DFT results

crystal & symmetry & functional & result \\
\hline
MnFe$_{7}$(PO$_{4}$)$_{8}$ & Pm & r²SCAN+U & elastic constant (C11) 129 GPa; elastic constant (C12) 7.4 GPa; elastic constant (C13) 41.9 GPa; elastic constant (C22) 151 GPa; elastic constant (C23) 2.6 GPa; elastic constant (C33) 157 GPa \\
Sc$_{2}$Te$_{3}$ & Fdd2 & r²SCAN+rVV10 & elastic constant (C44) 30.2 GPa; elastic constant (C55) 19.8 GPa; elastic constant (C66) 36.1 GPa \\
C9H8Br2O3 & P21 & r²SCAN+rVV10 & elastic constant (C46) -2.0 GPa \\
MoFe$_{3}$ & Fm-3m & DFT-r2SCAN & elastic constant (C11) 307 GPa; elastic constant (C12) 148 GPa; elastic constant (C44) 103 GPa \\
Sc$_{4}$RhAu$_{3}$ & Pmmm & DFT-r2SCAN & elastic constant (C44) 25.5 GPa; elastic constant (C55) 50.6 GPa; elastic constant (C66) 52.0 GPa \\
Mg(VO)2(PO4)2 & C2/m & r²SCAN+U & elastic constant (C11) 152 GPa; elastic constant (C12) 48.8 GPa; elastic constant (C13) 100 GPa; elastic constant (C22) 295 GPa; elastic constant (C23) 37.7 GPa; elastic constant (C33) 261 GPa \\
AgBSe$_{2}$ & Cc & DFT-r2SCAN & elastic constant (C44) 33.5 GPa; elastic constant (C55) 13.8 GPa; elastic constant (C66) 8.2 GPa; elastic constant (C15) -12.7 GPa; elastic constant (C25) -7.0 GPa; elastic constant (C35) -29.2 GPa \\
CuZnRuO$_{4}$ & Imma & DFT-r2SCAN & elastic constant (C44) 55.8 GPa; elastic constant (C55) 52.3 GPa; elastic constant (C66) 31.7 GPa \\
Na$_{2}$Sn$_{2}$S$_{3}$ & Cm & r²SCAN+rVV10 & elastic constant (C46) -6.1 GPa \\
In$_{2}$Sn$_{2}$O$_{7}$ & Fd-3m & DFT-r2SCAN & elastic constant (C11) 352 GPa; elastic constant (C12) 105 GPa; elastic constant (C44) 60.5 GPa \\
CaIr$_{2}$Al$_{2}$ & P4/nmm & DFT-r2SCAN & elastic constant (C11) 190 GPa; elastic constant (C12) 83.7 GPa; elastic constant (C13) 108 GPa; elastic constant (C33) 182 GPa; elastic constant (C44) 37.7 GPa; elastic constant (C66) 51.6 GPa \\
TiNiPdSn & F-43m & DFT-r2SCAN & elastic constant (C11) 166 GPa; elastic constant (C12) 166 GPa; elastic constant (C44) 64.8 GPa \\